DFT results

Q: What does MACE-MPA-0+D3(BJ) (machine-learned potential) give for AlLaO₃ (#140)?
A: The heat of formation is -3.58 eV atom⁻¹.
In the lab, La2Al2O6 (R-3c) shows a formation enthalpy of -3588 kJ/mol, or -3.7185 eV/atom (298 K).